Calculated properties

Calculations on Au<sub>4</sub>Ga<sub>2</sub>TiZn [P4/mmm, no. 123] with DFT-r2SCAN yield an energy of formation of -0.23 eV/atom. With r2SCAN+U+rVV10, we obtain for Cl<sub>4</sub>Fe<sub>2</sub>O [C2/m, no. 12] an energy of formation of -1.15 eV/atom. Calculations on Cl<sub>3</sub>Cr [P6<sub>3</sub>/mcm, no. 193] with r2SCAN+rVV10 yield an energy of formation of -1.55 eV/atom. In experiments on Cl3Cr (phase not stated), the formation enthalpy is -556.5 kJ/mol (298 K). Calculations on CuFePbS<sub>3</sub> [Cc, no. 9] with DFT-r2SCAN yield an energy of formation of -0.50 eV/atom. With r2SCAN+rVV10, we obtain for Ba<sub>2</sub>Bi<sub>2</sub>Mg<sub>2</sub>O [I4/mmm, no. 139] an energy of formation of -1.38 eV/atom. With DFT-PBE, we obtain for Na<sub>2</sub>O<sub>6</sub>S<sub>2</sub> [P2<sub>1</sub>/c, no. 14] an energy of formation of -1.56 eV/atom. As measured, Na2O6S2 (phase not stated) has a formation enthalpy of -399.9 kcal/mol, or -1.734 eV/atom (298 K). With DFT-PBE, we obtain for Ru<sub>2</sub>TaZr [Fm-3m, no. 225] (non-spin-polarized) an energy of formation of -0.47 eV/atom. With r2SCAN+U+rVV10, we obtain for BO<sub>3</sub>Ti [C2/c, no. 15] an energy of formation of -2.96 eV/atom.